Q: What does DFT-LDA give for TiPbF6 (Fm-3m, no. 225)?
A: The E_form is -3.17 eV/atom.

Q: What does r²SCAN give for GaIn2Au (R3m, no. 160)?
A: The E_form is -0.10 eV/atom.